Simulation summary

r2SCAN gives Ca3Ni2Zn2Sb4 (P-3m1) a net magnetization of 0.034 T and a DOS spin polarization at EF of -50 %.
r2SCAN predicts that cubic Ra₂CaReO₆ (Fm-3m) has a net magnetization of 0.077 T and a DOS spin polarization at EF of 99 %.
r2SCAN gives orthorhombic Ti₅TaCo₆ (Cmmm) a net magnetization of 0.46 T and a DOS spin polarization at EF of 72 %.
r²SCAN+rVV10 predicts that Rb2NaPuCl6 (P21/c) has a net magnetization of 0.20 T.